When Zr diffusion along the Σ13 (320)[001] symmetric tilt grain boundary in fcc Cu is calculated with RPBE (remark: the same calculation in r2SCAN missed its lab check), the activation energy including any defect formation (along [001]) is 1.32 eV and the activation energy including any defect formation (along [2-30]) is 1.88 eV.

We ran RPBE on GB diffusion of Cl in fcc Rh, Σ9 (221)[1-10] symmetric tilt boundary (remark: the same calculation in r2SCAN missed its lab check) and found that its activation energy including any defect formation (along [1-10]) is 1.15 eV, its activation energy including any defect formation (along [11-4]) is 1.72 eV, its activation energy in the easiest direction minus the bulk's is -1.45 eV and its activation energy in the easiest direction minus the bulk's, plus the segregation energy is -2.56 eV.